## Hf$_3$SeS$_5$ [P31m, no. 157]
HSE06 results
remark: doubtful: it includes the strain energy of another functional's geometry
excess enthalpy over a mechanical mixture of P$\bar{3}$m1 HfSe$_2$ and P$\bar{3}$m1 HfS$_2$: 0.400 meV per atom